Calculated properties

scalar-relativistic PBE0 run on an isolated pair of neutral Si and Bi atoms, lowest electronic state found, head-on collision, by centre-of-mass energy (remark: not checked against measurements) finished: distance of closest approach (at 300 eV) = 0.841 Å, distance of closest approach (at 1000 eV) = 0.596 Å, distance of closest approach (at 3000 eV) = 0.4136 Å
RPBE run on Si [Fd-3m, no. 227], fully relaxed (111)[1-10] shear deformation finished: true shear stress (at 21% shear strain) = 8.41 GPa, true shear stress (at 24.5% shear strain) = 8.77 GPa, true shear stress (at 28% shear strain) = 8.80 GPa, true shear stress (at 31.5% shear strain) = 8.47 GPa